Simulation summary

- MgZnSiO4 (Imma), neutral Si vacancy, 28-atom cell, from the pure elements: optB88-vdW (remark: doubtful: it includes the strain energy of another functional's geometry) formation energy 12.33 eV